Simulation summary

When tetragonal Cs$_{2}$PbCdBr$_{6}$ (P4/mmm) is calculated with GGA-PBE, the atomic volume is 39.2 A^3/atom.
When LiBiO3 (R-3c) is calculated with GGA-PBEsol, the atomic volume is 12.0 A^3/atom.